Within G0W0@ωB97X-D3(BJ)//ωB97X-D3(BJ), gaseous ZnH(NEt2) (name: (diethylamido)hydridozinc) (remark: not checked against measurements) is found to have a vertical ionization energy from occupied level 8 (counted from the HOMO, degenerate levels as one) of 14.6 eV, a vertical ionization energy from occupied level 9 (counted from the HOMO, degenerate levels as one) of 15.3 eV, a vertical ionization energy from occupied level 10 (counted from the HOMO, degenerate levels as one) of 15.6 eV, a vertical ionization energy from occupied level 11 (counted from the HOMO, degenerate levels as one) of 15.9 eV, a vertical ionization energy from occupied level 12 (counted from the HOMO, degenerate levels as one) of 16.8 eV and a vertical ionization energy from occupied level 13 (counted from the HOMO, degenerate levels as one) of 16.9 eV.
Within G0W0@ωB97X-D3(BJ)//ωB97X-D3(BJ), gaseous Ca(allyl)2 (name: bis(allyl)calcium) (remark: not checked against measurements) is found to have a vertical ionization energy from occupied level 8 (counted from the HOMO, degenerate levels as one) of 18.2 eV, a vertical ionization energy from occupied level 9 (counted from the HOMO, degenerate levels as one) of 21.2 eV and a vertical ionization energy from occupied level 10 (counted from the HOMO, degenerate levels as one) of 24.7 eV.
gaseous BBr2I (name: dibromoiodoborane) was studied in G0W0@ωB97X-D3(BJ)//ωB97X-D3(BJ) (remark: not checked against measurements), where its vertical ionization energy from occupied level 8 (counted from the HOMO, degenerate levels as one) equals 21.8 eV, its vertical ionization energy from occupied level 9 (counted from the HOMO, degenerate levels as one) equals 24.5 eV and its vertical ionization energy from occupied level 10 (counted from the HOMO, degenerate levels as one) equals 25.5 eV.
Within G0W0@ωB97X-D3(BJ)//ωB97X-D3(BJ), gaseous Li(allyl) (name: (allyl)lithium) (remark: not checked against measurements) is found to have a vertical ionization energy from occupied level 8 (counted from the HOMO, degenerate levels as one) of 20.7 eV and a vertical ionization energy from occupied level 9 (counted from the HOMO, degenerate levels as one) of 24.3 eV.
Within G0W0@ωB97X-D3(BJ)//ωB97X-D3(BJ), gaseous Sn(acac)2 (name: bis(acetylacetonato)tin) (remark: not checked against measurements) is found to have a vertical ionization energy from occupied level 8 (counted from the HOMO, degenerate levels as one) of 13.4 eV, a vertical ionization energy from occupied level 9 (counted from the HOMO, degenerate levels as one) of 13.6 eV, a vertical ionization energy from occupied level 10 (counted from the HOMO, degenerate levels as one) of 13.9 eV, a vertical ionization energy from occupied level 11 (counted from the HOMO, degenerate levels as one) of 14.3 eV, a vertical ionization energy from occupied level 12 (counted from the HOMO, degenerate levels as one) of 14.5 eV and a vertical ionization energy from occupied level 13 (counted from the HOMO, degenerate levels as one) of 14.5 eV.